Calculated properties

Measurements on PbZrO3 (Pbam) at ambient pressure find a static permittivity of 200 (ceramic, at 1 MHz). We ran r2SCAN on PbZrO3 in P21/m (at 16 GPa) and found that its static dielectric constant is 23.2. We ran PBEsol on KLiO in P4/nmm and found that its lattice constant a is 3.531 Å, its lattice constant c is 6.179 Å, its density is 2.675 g/cm³ and its mean distance to the nearest neighbour is 2.263 Å. When rhombohedral AlCdSbSe in R3m, No. 160 (keeping the CdAlSbS lattice) is calculated with r2SCAN (remark: without LO-TO splitting), the highest zone-center phonon frequency is 363 cm⁻¹. When tetragonal GeO4Si in I-4, No. 82 (keeping the SnSiO4 lattice) is calculated with LDA+U, the theoretical band gap is 4.54 eV.